Simulation summary

[GGA-PBEsol] hydroxylated (101) face of α-cristobalite SiO2 with 4.9 OH nm⁻² present as single silanols, band of the O-H stretch of hydrogen-bonded OH bonded to Si (the 2nd highest in wavenumber of 3 such; one mode per cell) at the reacting site after the step O-H* + Si(nPr)(OMe)3 → O-Si(OMe)3* + C3H8, lateral cell size 1.6 nm² (remark: such values missed their lab check in r2SCAN+rVV10; the product may have lower forms): harmonic wavenumber = 3340 cm-1
[rev-vdW-DF2] OH/Si(111) at 1 ML coverage (one OH atop each surface Si), band of the antisymmetric Mo-O stretch of O bonded to Mo (mixed with the bend of OH bonded to Si; one mode per cell) at the reacting site after the step O-H* + MoO2Cl2 → O-MoO2Cl* + HCl, lateral cell size 1.2 nm² (remark: an idealized termination; the product may have lower forms): harmonic wavenumber = 920 cm-1